Calculated properties

Task: estimate the LDA result for a (10-10) slab of Al2AgAu2Mg in P-3m1, trigonal (11.6 Å thick).
Answer: work function 4.9 eV

Q: What does r2SCAN+D3(BJ) give for a (001) slab of AgSr2Ge2 in C2/m, monoclinic (9.8 Å thick)?
A: The work function is 3.0 eV.

Task: estimate the r²SCAN result for a (100) slab of PdCo2Si2 in P4/mbm, tetragonal (9.9 Å thick) (remark: doubtful: the cells may be in different spin or electronic states, so their differences needn't come from the stated change).
Answer: work function 4.8 eV

Q: What does optB88-vdW give for the (10-10) surface of RuIr in P-3m1 (7.0 Å film)?
A: The work function is 5.5 eV.

Task: estimate the HSE result for a (10-11) slab of Sn4CuCo2 in R-3m, rhombohedral (7.0 Å thick).
Answer: work function 4.4 eV

Task: estimate the HISS result for the (001) surface of Nb5Ru6Pt in Immm (12.7 Å film).
Answer: work function 4.6 eV

Q: What does GAM give for cadmium replacing gallium (Cd(Ga)) (next to 1 Ga, 1 S and 2 Te) in a sheet of Ga2TeS (substitution level 1/16)?
A: The work function is 5.3 eV.

Task: estimate the r2SCAN-L result for a (11-20) slab of CoVSi in P63mc, hexagonal (7.7 Å thick).
Answer: work function 4.7 eV

Task: estimate the r²SCAN result for a film with its surfaces parallel to the (100) planes of AlPt2 (approximately 11 Å thick, with Ir on the outermost Pt sites).
Answer: work function 4.7 eV

Task: estimate the SOGGA result for the (100) surface of Zr2Co2Sn in P4/mbm (10.6 Å film).
Answer: work function 3.5 eV

Q: What does PBEsol+SOC give for a (100) slab of InZn2Au2 in P4/mbm, tetragonal (7.8 Å thick) (remark: doubtful)?
A: The work function is 4.6 eV.

Q: What does r2SCAN+SOC give for a (010) slab of ZrY5Sb6 in C2/m, monoclinic (6.4 Å thick)?
A: The work function is 3.5 eV.

Q: What does r²SCAN give for a (110) film of V2MoMn (about 8 Å thick, with Hf for the outermost Mn)?
A: The work function is 4.5 eV.

Task: estimate the r2SCAN+SOC result for a (101) slab of Ir3Hf2Mg in P4/mmm, tetragonal (15.0 Å thick).
Answer: work function 3.6 eV

Task: estimate the WC result for a (110) slab of V2Ti2HfN5 in I4/mmm, tetragonal (8.5 Å thick).
Answer: work function 2.8 eV

Q: What does HISS give for a (110) slab of CoRhHfSc in F-43m, cubic (6.7 Å thick) (remark: doubtful)?
A: The work function is 4.1 eV.